DFT results

AsPd$_2$SbSr$_2$ (C2/m) by DFT-PBEsol => bulk modulus B 65 GPa
MoW2N3 (R32) by HSE12s => bulk modulus B 429 GPa
AgAsLi$_2$S$_4$ (I$\bar{4}$2m) by DFT-PBEsol => bulk modulus B 41 GPa
intermetallic Ti$_2$AgAl$_3$ (Cmmm) by hybrid DFT (HSE06) => bulk modulus B 117 GPa
CGeV$_2$ (R3m) by DFT-PBEsol => bulk modulus B 203 GPa [observed: CGeV2 (MAX phase, P63/mmc): bulk modulus 165 GPa]
scandium(III) telluride (Immm) by DFT-PBEsol => bulk modulus B 35 GPa
MgIrP (P-6m2) by DFT-PBEsol => bulk modulus B 119 GPa
BeHg$_4$Se$_5$ (beryllium mercury selenide) (I$\bar{4}$) by vdW-DF2 => bulk modulus B 38 GPa
GeHf$_2$Sb$_3$ (P$\bar{4}$m2) by DFT-PBEsol => bulk modulus B 103 GPa
ScAuO$_2$ (scandium gold oxide) (R$\bar{3}$m) by DFT (r2SCAN) => bulk modulus B 149 GPa
Ta$_2$Ti$_3$Ge (tantalum titanium germanide) (R$\bar{3}$m) by DFT-PBEsol => bulk modulus B 154 GPa
AsAuO$_4$ (C2/c) by DFT (r2SCAN) => bulk modulus B 28 GPa